{"compound": "reaction 3 Ni(iPr-amd)2(g) + AlCl3(g) + 3/2 H2(g) → Ni3Al(s) + 3 HiPr-amd(g) + 3 CH3CHCH2(g) + 3 CH3CCH(g) + 3 CH3CN(g) + 3 HCl(g) + 3 NH3(g)", "system": "HiPr-amd: N,N'-diisopropylacetamidine, iPr-amd: N,N'-diisopropylacetamidinate", "method": "r2SCAN+rVV10//rev-vdW-DF2", "remark": "this method missed its lab check, putting depositions too far uphill", "electronic reaction energy [eV]": 10.66, "reaction free energy with each gas at 1 bar (200 °C) [eV]": -0.79, "reaction free energy with each gas at 1 bar (300 °C) [eV]": -2.96, "reaction free energy with each gas at 1 bar (400 °C) [eV]": -5.12}
{"compound": "reaction Ti(C6H6)2(g) + 2 SiH2I2(g) → TiSi2(s) + C6H6(g) + 3 C2H2(g) + 2 H2(g) + 4 I(g)", "method": "optB88-vdW//rev-vdW-DF2", "remark": "this method missed its lab check, putting depositions too far uphill", "electronic reaction energy [eV]": 12.40, "reaction free energy with each gas at 1 bar (200 °C) [eV]": 7.90, "reaction free energy with each gas at 1 bar (300 °C) [eV]": 7.02, "reaction free energy with each gas at 1 bar (400 °C) [eV]": 6.14}
{"compound": "reaction WOCl4(g) + 8/17 (CH3)3CNH2(g) → W(s) + 5/17 CH3CCH(g) + CO(g) + 4/17 N2(g) + 4 HCl(g)", "method": "optB88-vdW//rev-vdW-DF2", "remark": "this method missed its lab check, putting depositions too far uphill", "electronic reaction energy [eV]": 4.89, "reaction free energy with each gas at 1 bar (200 °C) [eV]": 1.64, "reaction free energy with each gas at 1 bar (300 °C) [eV]": 1.07, "reaction free energy with each gas at 1 bar (400 °C) [eV]": 0.50}
{"compound": "reaction Pt(acac)2(g) + 6 NH3(g) → Pt(s) + 6 HCN(g) + 4 CO(g) + 13 H2(g)", "system": "acac: acetylacetonate", "method": "r2SCAN+rVV10//rev-vdW-DF2", "remark": "this method missed its lab check, putting depositions too far uphill", "electronic reaction energy [eV]": 20.05, "reaction free energy with each gas at 1 bar (200 °C) [eV]": 6.31, "reaction free energy with each gas at 1 bar (300 °C) [eV]": 4.12, "reaction free energy with each gas at 1 bar (400 °C) [eV]": 1.90}
{"compound": "the reaction 2 MoOCl4(g) + B2H6(g) → Mo(s) + MoO2Cl2(g) + 2 BCl3(g) + 3 H2(g)", "method": "r2SCAN+rVV10//rev-vdW-DF2", "remark": "this method missed its lab check, putting depositions too far uphill", "electronic reaction energy [eV]": -1.61, "reaction free energy with each gas at 1 bar (200 °C) [eV]": -3.75, "reaction free energy with each gas at 1 bar (300 °C) [eV]": -4.11, "reaction free energy with each gas at 1 bar (400 °C) [eV]": -4.48}
{"compound": "reaction Cu(hfac)(cod)(g) + Al(CH3)3(g) + 10 H2(g) → CuAl(s) + cod(g) + CH3CCH(g) + C2H4(g) + 3 CH4(g) + 2 H2O(g) + 6 HF(g)", "system": "cod: 1,5-cyclooctadiene, hfac: hexafluoroacetylacetonate", "method": "RPBE//rev-vdW-DF2", "remark": "this method missed its lab check, putting depositions too far uphill", "electronic reaction energy [eV]": -6.73, "reaction free energy with each gas at 1 bar (200 °C) [eV]": -7.64, "reaction free energy with each gas at 1 bar (300 °C) [eV]": -8.10, "reaction free energy with each gas at 1 bar (400 °C) [eV]": -8.53}
{"compound": "reaction Ru(hfac)2(CO)2(g) + 17 H2(g) → Ru(s) + 6 CO(g) + 6 CH4(g) + 12 HF(g)", "system": "hfac: hexafluoroacetylacetonate", "method": "r2SCAN+rVV10//rev-vdW-DF2", "remark": "this method missed its lab check, putting depositions too far uphill", "electronic reaction energy [eV]": -6.60, "reaction free energy with each gas at 1 bar (200 °C) [eV]": -11.06, "reaction free energy with each gas at 1 bar (300 °C) [eV]": -12.36, "reaction free energy with each gas at 1 bar (400 °C) [eV]": -13.61}
{"compound": "reaction Co(iPr-amd)2(g) → Co(s) + 15/2 C(s) + 2 N2(g) + 17/2 CH4(g)", "system": "iPr-amd: N,N'-diisopropylacetamidinate", "method": "optB88-vdW//rev-vdW-DF2", "remark": "this method missed its lab check, putting depositions too far uphill", "electronic reaction energy [eV]": -4.57, "reaction free energy with each gas at 1 bar (200 °C) [eV]": -11.61, "reaction free energy with each gas at 1 bar (300 °C) [eV]": -12.90, "reaction free energy with each gas at 1 bar (400 °C) [eV]": -14.16}
{"compound": "reaction Hf(CH3O)(MeCp)2(CH3)(g) + 2 SiH4(g) → HfSi2(s) + cyclo[C(CH2)CHCHCHCH](g) + 7/2 C2H2(g) + CO(g) + 15/2 H2(g)", "method": "optB88-vdW//rev-vdW-DF2", "remark": "this method missed its lab check, putting depositions too far uphill", "electronic reaction energy [eV]": 13.07, "reaction free energy with each gas at 1 bar (200 °C) [eV]": 5.36, "reaction free energy with each gas at 1 bar (300 °C) [eV]": 4.01, "reaction free energy with each gas at 1 bar (400 °C) [eV]": 2.65}
{"compound": "the reaction Ni(EtCp)2(g) + Al(CH3)3(g) + 1/2 H2(g) → NiAl(s) + 2 cyclo[C(CHCH3)CHCHCHCH](g) + 3 CH4(g)", "method": "rev-vdW-DF2", "remark": "this method missed its lab check, putting depositions too far uphill", "electronic reaction energy [eV]": -1.89, "reaction free energy with each gas at 1 bar (200 °C) [eV]": -3.33, "reaction free energy with each gas at 1 bar (300 °C) [eV]": -3.62, "reaction free energy with each gas at 1 bar (400 °C) [eV]": -3.90}
{"compound": "reaction 9/13 ZrAl3(s) + Al(CH3)3(g) → 10/13 Al4C3(s) + 9/13 ZrC(s) + 9/2 H2(g)", "method": "RPBE//rev-vdW-DF2", "remark": "this method missed its lab check, putting depositions too far uphill", "electronic reaction energy [eV]": 1.48, "reaction free energy with each gas at 1 bar (200 °C) [eV]": -0.71, "reaction free energy with each gas at 1 bar (300 °C) [eV]": -0.99, "reaction free energy with each gas at 1 bar (400 °C) [eV]": -1.29}
{"compound": "reaction Cu(acac)2(g) + [Al(N(CH3)2)3]2(g) → Cu(s) + 2 Al(N(CH3)2)2(acac)(g) + 2 CH3NCH2(g) + H2(g)", "system": "acac: acetylacetonate", "method": "rev-vdW-DF2", "remark": "this method missed its lab check, putting depositions too far uphill", "electronic reaction energy [eV]": -0.10, "reaction free energy with each gas at 1 bar (200 °C) [eV]": -2.88, "reaction free energy with each gas at 1 bar (300 °C) [eV]": -3.37, "reaction free energy with each gas at 1 bar (400 °C) [eV]": -3.86}
{"compound": "the reaction 13/5 Ti5Si3(s) + SiH3Cl(g) → 11/5 Ti5Si4(s) + 1/2 TiCl2(s) + 3/2 TiH2(s)", "method": "rev-vdW-DF2", "remark": "not checked against measurements", "electronic reaction energy [eV]": -3.24, "reaction free energy with each gas at 1 bar (200 °C) [eV]": -2.09, "reaction free energy with each gas at 1 bar (300 °C) [eV]": -1.87, "reaction free energy with each gas at 1 bar (400 °C) [eV]": -1.64}
{"compound": "reaction ZrCl4(g) + 3 Al(CH3)3(g) → ZrAl3(s) + 5/2 C2H6(g) + 4 CH3Cl(g)", "method": "rev-vdW-DF2", "remark": "this method missed its lab check, putting depositions too far uphill", "electronic reaction energy [eV]": 2.66, "reaction free energy with each gas at 1 bar (200 °C) [eV]": 2.47, "reaction free energy with each gas at 1 bar (300 °C) [eV]": 2.37, "reaction free energy with each gas at 1 bar (400 °C) [eV]": 2.29}
{"compound": "the reaction Ir(CH2CHCH2)(CO)3(g) → Ir(s) + 3/2 C2H2(g) + 3 CO(g) + H2(g)", "method": "rev-vdW-DF2", "remark": "this method missed its lab check, putting depositions too far uphill", "electronic reaction energy [eV]": 5.31, "reaction free energy with each gas at 1 bar (200 °C) [eV]": 1.82, "reaction free energy with each gas at 1 bar (300 °C) [eV]": 1.19, "reaction free energy with each gas at 1 bar (400 °C) [eV]": 0.56}
{"compound": "reaction HfF4(g) + 3/2 (CH3)3CNH2(g) → HfN(s) + CH3C(CH2)CH3(g) + 1/2 CH3C(CH3)NH(g) + 1/4 C2H4(g) + 4 HF(g)", "method": "optB88-vdW//rev-vdW-DF2", "remark": "this method missed its lab check, putting depositions too far uphill", "electronic reaction energy [eV]": 5.24, "reaction free energy with each gas at 1 bar (200 °C) [eV]": 2.83, "reaction free energy with each gas at 1 bar (300 °C) [eV]": 2.39, "reaction free energy with each gas at 1 bar (400 °C) [eV]": 1.95}
{"compound": "the reaction 19/2 HfSi(s) + HfCpCl3(g) → 19/4 HfSi2(s) + 5 HfC(s) + 3/4 HfCl4(g) + 5/2 H2(g)", "method": "optB88-vdW//rev-vdW-DF2", "remark": "this method missed its lab check, putting depositions too far uphill", "electronic reaction energy [eV]": -2.90, "reaction free energy with each gas at 1 bar (200 °C) [eV]": -4.80, "reaction free energy with each gas at 1 bar (300 °C) [eV]": -5.04, "reaction free energy with each gas at 1 bar (400 °C) [eV]": -5.30}
{"compound": "reaction Ni(dmap)2(g) + 2 Al(CH3)3(g) → Ni(s) + 2 Al(dmap)(CH3)2(g) + C2H2(g) + 2 H2(g)", "system": "dmap: 1-dimethylamino-2-propoxide", "method": "optB88-vdW//rev-vdW-DF2", "remark": "this method missed its lab check, putting depositions too far uphill", "electronic reaction energy [eV]": -0.96, "reaction free energy with each gas at 1 bar (200 °C) [eV]": -2.27, "reaction free energy with each gas at 1 bar (300 °C) [eV]": -2.47, "reaction free energy with each gas at 1 bar (400 °C) [eV]": -2.68}
{"compound": "reaction Ta(N(CH3)2)5(g) + 31/9 [Al(CH3)2Cl]2(g) + 2 H2(g) → Al3Ta(s) + 4/9 Al(CH3)3(g) + 31/9 Al(CH3)Cl2(g) + 5 CH3NCH2(g) + 9 CH4(g)", "method": "rev-vdW-DF2", "remark": "this method missed its lab check, putting depositions too far uphill", "electronic reaction energy [eV]": 4.79, "reaction free energy with each gas at 1 bar (200 °C) [eV]": -3.33, "reaction free energy with each gas at 1 bar (300 °C) [eV]": -4.94, "reaction free energy with each gas at 1 bar (400 °C) [eV]": -6.51}
{"compound": "reaction Hf(N(CH3)2)3Cp(g) + SiH3N(CH3)2(g) → HfSi(s) + CH3NCH2(g) + 4 C2H4(g) + 3 HCN(g) + 4 H2(g)", "method": "optB88-vdW//rev-vdW-DF2", "remark": "this method missed its lab check, putting depositions too far uphill", "electronic reaction energy [eV]": 9.62, "reaction free energy with each gas at 1 bar (200 °C) [eV]": 1.60, "reaction free energy with each gas at 1 bar (300 °C) [eV]": 0.17, "reaction free energy with each gas at 1 bar (400 °C) [eV]": -1.26}
{"compound": "reaction 2 Ni(PF3)4(g) + 27 [Al(CH3)2Cl]2(g) + 57/2 H2(g) → Ni2Al3(s) + 24 Al(CH3)2F(g) + 27 Al(CH3)Cl2(g) + 33 CH4(g) + 8 PH3(g)", "method": "optB88-vdW//rev-vdW-DF2", "remark": "this method missed its lab check, putting depositions too far uphill", "electronic reaction energy [eV]": -3.47, "reaction free energy with each gas at 1 bar (200 °C) [eV]": -31.26, "reaction free energy with each gas at 1 bar (300 °C) [eV]": -37.16, "reaction free energy with each gas at 1 bar (400 °C) [eV]": -42.87}
{"compound": "the reaction Rh(CH2CHCHCH2)Cp(g) + 9 HCOOH(g) → Rh(s) + 18 CO(g) + 29/2 H2(g)", "method": "r2SCAN+rVV10//rev-vdW-DF2", "remark": "this method missed its lab check, putting depositions too far uphill", "electronic reaction energy [eV]": 22.87, "reaction free energy with each gas at 1 bar (200 °C) [eV]": 4.25, "reaction free energy with each gas at 1 bar (300 °C) [eV]": 1.15, "reaction free energy with each gas at 1 bar (400 °C) [eV]": -1.98}
{"compound": "the reaction Co(iPr-dad)2(g) + 4 SiH3Cl(g) → CoSi2(s) + 2 CH3CCH(g) + 2 SiCl2(g) + 3 C2H4(g) + 4 HCN(g) + 10 H2(g)", "system": "iPr-dad: 1,4-diisopropyl-1,4-diazabutadiene", "method": "optB88-vdW//rev-vdW-DF2", "remark": "this method missed its lab check, putting depositions too far uphill", "electronic reaction energy [eV]": 14.42, "reaction free energy with each gas at 1 bar (200 °C) [eV]": 1.43, "reaction free energy with each gas at 1 bar (300 °C) [eV]": -0.88, "reaction free energy with each gas at 1 bar (400 °C) [eV]": -3.19}
{"compound": "reaction Ti(N(CH3)2)4(g) + SiH3CH3(g) → TiSi(s) + 4 CH3NCH2(g) + 3 H2(g) + CH4(g)", "method": "RPBE//rev-vdW-DF2", "remark": "this method missed its lab check, putting depositions too far uphill", "electronic reaction energy [eV]": 3.73, "reaction free energy with each gas at 1 bar (200 °C) [eV]": -0.72, "reaction free energy with each gas at 1 bar (300 °C) [eV]": -1.51, "reaction free energy with each gas at 1 bar (400 °C) [eV]": -2.31}
{"compound": "the reaction 5 Ti(CH3)2Cp2(g) + 13 SiH4(g) → Ti5Si3(s) + 10 cyclo[CH(SiH3)CHCHCHCH](g) + 5 C2H4(g) + 16 H2(g)", "method": "optB88-vdW//rev-vdW-DF2", "remark": "this method missed its lab check, putting depositions too far uphill", "electronic reaction energy [eV]": 8.54, "reaction free energy with each gas at 1 bar (200 °C) [eV]": -1.30, "reaction free energy with each gas at 1 bar (300 °C) [eV]": -3.08, "reaction free energy with each gas at 1 bar (400 °C) [eV]": -4.89}
{"compound": "reaction 5/3 Ni2Al3(s) + NiCl2(g) → 13/3 NiAl(s) + 1/3 [AlCl3]2(g)", "method": "r2SCAN+rVV10//rev-vdW-DF2", "remark": "this method missed its lab check, putting depositions too far uphill", "electronic reaction energy [eV]": -4.18, "reaction free energy with each gas at 1 bar (200 °C) [eV]": -3.67, "reaction free energy with each gas at 1 bar (300 °C) [eV]": -3.56, "reaction free energy with each gas at 1 bar (400 °C) [eV]": -3.46}
{"compound": "reaction Cu(hfac)(cod)(g) + 3 Al(CH3)3(g) → CuAl2(s) + Al(hfac)(CH3)2(g) + cod(g) + 7/8 CH3CCH(g) + 35/8 CH4(g)", "system": "cod: 1,5-cyclooctadiene, hfac: hexafluoroacetylacetonate", "method": "r2SCAN+rVV10//rev-vdW-DF2", "remark": "this method missed its lab check, putting depositions too far uphill", "electronic reaction energy [eV]": -2.92, "reaction free energy with each gas at 1 bar (200 °C) [eV]": -4.26, "reaction free energy with each gas at 1 bar (300 °C) [eV]": -4.54, "reaction free energy with each gas at 1 bar (400 °C) [eV]": -4.81}
{"compound": "reaction MoF6(g) + 14 SiHCl3(g) → MoSi2(s) + 21/2 SiCl4(g) + 3/2 SiF4(g) + 7 H2(g)", "method": "optB88-vdW//rev-vdW-DF2", "remark": "this method missed its lab check, putting depositions too far uphill", "electronic reaction energy [eV]": -6.80, "reaction free energy with each gas at 1 bar (200 °C) [eV]": -8.03, "reaction free energy with each gas at 1 bar (300 °C) [eV]": -8.24, "reaction free energy with each gas at 1 bar (400 °C) [eV]": -8.45}
{"compound": "reaction 13/2 ScSi(s) + ScCp3(g) → 15/2 ScH2(s) + 13/2 SiC(s) + 17/2 C(s)", "method": "RPBE//rev-vdW-DF2", "remark": "this method missed its lab check, putting depositions too far uphill", "electronic reaction energy [eV]": -2.69, "reaction free energy with each gas at 1 bar (200 °C) [eV]": -1.93, "reaction free energy with each gas at 1 bar (300 °C) [eV]": -1.49, "reaction free energy with each gas at 1 bar (400 °C) [eV]": -1.05}
{"compound": "the reaction 5 MoCl4(g) + 29/3 SiH3CH3(g) → Mo5Si3(s) + 20/3 SiHCl3(g) + 67/6 H2(g) + 29/3 CH3(g)", "method": "r2SCAN+rVV10//rev-vdW-DF2", "remark": "this method missed its lab check, putting depositions too far uphill", "electronic reaction energy [eV]": 3.59, "reaction free energy with each gas at 1 bar (200 °C) [eV]": -4.51, "reaction free energy with each gas at 1 bar (300 °C) [eV]": -5.92, "reaction free energy with each gas at 1 bar (400 °C) [eV]": -7.35}
{"compound": "reaction Ni(CH2CHCH2)Cp(g) + 2 SiH4(g) → NiSi2(s) + CpH(g) + 3/2 C2H2(g) + 9/2 H2(g)", "method": "rev-vdW-DF2", "remark": "this method missed its lab check, putting depositions too far uphill", "electronic reaction energy [eV]": 1.51, "reaction free energy with each gas at 1 bar (200 °C) [eV]": -1.20, "reaction free energy with each gas at 1 bar (300 °C) [eV]": -1.69, "reaction free energy with each gas at 1 bar (400 °C) [eV]": -2.20}
{"compound": "reaction Ru(CO)5(g) + Al(CH3)3(g) → RuAl(s) + 3/2 C2H6(g) + 5 CO(g)", "method": "RPBE//rev-vdW-DF2", "remark": "this method missed its lab check, putting depositions too far uphill", "electronic reaction energy [eV]": 1.04, "reaction free energy with each gas at 1 bar (200 °C) [eV]": -1.70, "reaction free energy with each gas at 1 bar (300 °C) [eV]": -2.24, "reaction free energy with each gas at 1 bar (400 °C) [eV]": -2.77}